* cubic diamond (carbon), point defect Cl$_{C}$, defect charge 0, electron spin 3/2, point symmetry close to C_2v: HSE (remark: such values missed their lab check; the ground state is unsure; not corrected for spin contamination) ZFS parameter D (spin-spin only) 1511 MHz, unsigned ZFS E value (electron spin dipolar term only) 296 MHz
* alpha-quartz silicon dioxide, (B$_{Si}$–C$_{O}$) defect complex, q = -1, S = 1, approximate C1 symmetry: r2SCAN on HSE06 geometries (remark: such values missed their lab check; not corrected for spin contamination) ZFS parameter D (spin-spin only) 24564 MHz, unsigned ZFS E value (electron spin dipolar term only) 184 MHz
* 4H-silicon carbide, (V$_{Si}$–F$_{i}$) defect complex, 4H, charge state 0, S = 3/2, hexagonal Si site, approximately Cs symmetry: r2SCAN on HSE06 geometries (remark: such values missed their lab check; a state with opposed spins is lower; not HSE06's ground state; not corrected for spin contamination; values under 150 MHz may be the supercell's) ZFS parameter D (spin-spin only) 1382 MHz, unsigned ZFS E value (electron spin dipolar term only) 11 MHz